Calculated properties

gaseous SiF3(hfac), name: trifluoro(hexafluoroacetylacetonato)silane
functional: G0W0@ωB97X-D3(BJ)//ωB97X-D3(BJ)
remark: not checked against measurements
binding energy of occupied level 23 counted down from the HOMO, degenerate levels counted once: 27.0 eV
binding energy of occupied level 24 counted down from the HOMO, degenerate levels counted once: 34.1 eV
binding energy of occupied level 25 counted down from the HOMO, degenerate levels counted once: 37.9 eV
binding energy of occupied level 26 counted down from the HOMO, degenerate levels counted once: 38.8 eV
binding energy of occupied level 27 counted down from the HOMO, degenerate levels counted once: 38.9 eV